DFT results

single Ag adatom at a triangular-microfacet step edge (B step) on the (0001) face of Zr | r²SCAN+rVV10 (remark: this method missed its lab check on barriers; the slab's magnetism may be an artefact) | hopping barrier on the upper terrace: 0.085 eV | hopping barrier along the step's foot: 0.318 eV | barrier for descending the step by a hop, from its upper edge: 0.678 eV | Ehrlich-Schwoebel barrier by a hop (descent saddle less terrace saddle): 0.605 eV | barrier for descending the step by exchange, from its upper edge: 0.455 eV | Ehrlich-Schwoebel barrier by exchange (descent saddle less terrace saddle): 0.382 eV
wurtzite BeO, complex formed by a F-for-O substitution and a H interstitial defect, charge -2, atom: O with 3 Be at 1.57 to 1.58 Å, 3.7 Å from the defect | PBEsol ΔSCF on r²SCAN geometries (remark: such values missed their lab check) | core-level O 1s binding-energy shift (relative to the perfect crystal): -2.06 eV
Al (No. 225), randomly distributed substitutional Mg on Al sites, 5.8 per 100 lattice sites | DFT-PBEsol | density of states at the Fermi level: 0.40 states/(eV atom)
zinc-blende Si0.5Ge0.5, Mn-for-Si substitution, an ordered alloy, charge -1, spin 2, about Cs symmetry, nucleus: Si with 4 Ge at 2.36 to 2.41 Å, 3.99 Å from the atom with the most spin, mean of 2 alike | PBEsol on HSE06 geometries (remark: may be spin-contaminated; the isotropic part lacks core polarization) | isotropic ²⁹Si hyperfine coupling a: -6.83 MHz | axial ²⁹Si hyperfine coupling b (A∥ = a + 2b): -0.59 MHz